Compound, Space group, Case, Method, Remark, Result
dysprosium nickel antimonide (DyNiSb2), P4/nmm, -, r²SCAN, -, formation energy -0.75 eV per atom
titanium niobium nitride (Ti2Nb3N5), C2/m, "(010) surface plane, d_slab = 6.5 Å", r²SCAN, -, work function 2.73 eV
Mg-Au-Bi compound MgAu2Bi, P4/mmm, -, r2SCAN+D4, doubtful: it includes the strain energy of another functional's geometry, formation energy -0.26 eV per atom
Mg-Sc-Ni compound MgScNi4, F-43m, "neutral Sc on the Ni site, 24-atom cell, chemical potentials of the pure elements", SCAN+rVV10, doubtful: it includes the strain energy of another functional's geometry, formation energy 0.83 eV
PoS, P1, -, HSE06, -, calculated widest gap near the Fermi level 0.968 eV; calculated gap between filled and empty levels 0.968 eV
L12 Mn3Ge, -, "Cu dopant on a Ge site, sublattice concentration 1/8", rMS-RPBEl, -, density of states within about 0.4 eV of the Fermi level 0.926 states/eV per atom; spin polarisation near the Fermi level -28.61 %; net spin moment of the cell 73.02 μB; largest spin moment on one atom 3.113 μB
TlCoBiCl6, P312, -, HSE06, -, calculated band gap 3.97 eV
gold oxide (AuO), I41/a, "N dopant on an O site, sublattice concentration 1/16", r2SCAN+D3(BJ)-ATM, -, calculated widest gap near the Fermi level 0.462 eV; calculated gap between filled and empty levels 0.462 eV
potassium gold telluride (KAuTe2), P4/mbm, -, PBEsol, -, mean electron effective mass 0.58 electron masses
titanium selenide (Ti2Se3), P21/m, -, HSE06, -, calculated band gap 0.00 eV
bismuth indium telluride (BiIn3Te6), P21/m, "2D form, 1 layer thick", LDA, -, electron affinity 4.56 eV
lead tin selenide (Pb3SnSe4), -, "(110) thin film, slab thickness ca. 12 Å, Miller indices {100} in the underlying cubic lattice, Zn substitution at the outermost Sn positions", HSE06, -, electron affinity 3.34 eV
Sr-Hf-Cu-Al compound SrHfCu4Al2, P-6m2, -, PBEsol, -, density of states within about 0.4 eV of the Fermi level 0.467 states/eV per atom
Hf3TiBi2P2, P3m1, -, LDA, doubtful: it includes the strain energy of another functional's geometry, formation energy -0.88 eV per atom
In3Au, Fm-3m, -, WC, -, density of states within about 0.4 eV of the Fermi level 0.408 states/eV per atom; highest zone-centre vibration of the computed cell 108.3 cm⁻¹
magnesium zinc oxide (MgZn2O3), P-3m1, "(11-20) surface plane, d_slab = 9.0 Å", r2SCAN+D3(BJ)-ATM, -, electron affinity 3.83 eV
sodium gallium iodide (Na3GaI4), I4/mmm, "neutral Ga on the Na site (site 1 of 2), supercell of 32 atoms", DD-RSH-CAM, -, calculated widest gap near the Fermi level 3.162 eV; calculated gap between filled and empty levels 3.162 eV
Ta-Ni compound Ta2Ni5, C2/c, "neutral Ta self-interstitial, 28-atom cell, Ni-rich growth conditions", rVV10, doubtful: it includes the strain energy of another functional's geometry, formation energy 7.58 eV
Pb3O4, Pbam, "(100) surface, 17.0 Å film", HSE06, -, ionization potential 6.56 eV
hcp Fe, -, "Zr on a lattice site, sublattice concentration 1/36", SevenNet-0 (machine-learned potential), -, substitution energy 0.01 eV
potassium gold silver oxide (K2AuAgO4), Amm2, -, HSEsol, -, calculated band gap 2.33 eV
Y-Ru-Rh compound Y6RuRh5, Cmmm, "neutral Ru on the Y site (next to 6 Rh and 2 Ru), 36-atom cell, chemical potentials of the pure elements", PBEsol, -, formation energy 3.41 eV
lanthanum tin oxide (La2SnO), P4/nmm, "(001) surface plane, d_slab = 9.2 Å", HSE06, doubtful: it includes the strain energy of another functional's geometry, surface energy 0.47 J/m²
yttrium niobium carbide (Y2Nb2C3), C2/m, "(110) surface plane, d_slab = 9.7 Å", HISS+SOC, -, density of states within about 0.2 eV of the Fermi level 0.312 states/eV per atom
Ta3AlC2 MAX phase, -, "Ti dopant on a Ta site (3-fold site), sublattice concentration 1/24", r²SCAN, -, density of states within about 0.4 eV of the Fermi level 0.221 states/eV per atom
Ni-Cu-Al compound NiCuAl3, R3m, -, r2SCAN+rVV10, -, formation energy -0.22 eV per atom
TaMo4CN4, P3m1, "P dopant on a C site, sublattice concentration 1/4", r²SCAN, -, substitution energy 1.06 eV
half-Heusler ScNiBi, -, -, HSEsol, -, calculated widest gap near the Fermi level 0.277 eV; calculated gap between filled and empty levels 0.277 eV
Cu2MnSiS4(100) surface, I-42m, d_slab = 13.2 Å, HSE06, doubtful: it includes the strain energy of another functional's geometry, surface energy 1.13 J/m²
cesium chromium telluride (Cs4CrTe4), I-42m, "(110) surface plane, d_slab = 21.2 Å", HSE06, "doubtful: the step to a band edge, which was taken from another method's bands, may not hold here", calculated band gap 1.15 eV
Ta-Fe-Al compound TaFe4Al3, P4/mmm, "(110) surface plane, d_slab = 8.3 Å", r²SCAN, -, density of states within about 0.2 eV of the Fermi level 0.595 states/eV per atom; spin polarisation near the Fermi level -12.32 %; largest spin moment on one atom 2.670 μB
barium strontium platinum oxide (BaSrPtO3), C2/m, "P dopant on an O site (site 2 of 3), sublattice concentration 1/18", r²SCAN, -, lattice constant a 13.83 Å; lattice constant b 4.019 Å; lattice constant c 7.692 Å; mean distance from the doped site to its nearest neighbour 2.220 Å; change in volume per atom 3.688 %